We ran RPBE on Ru self-diffusion (bulk) (remark: the same calculation in r2SCAN missed its lab check) and found that its migration barrier of the Ru vacancy is 2.19 eV and its migration barrier of the Ru self-interstitial is 0.00 eV.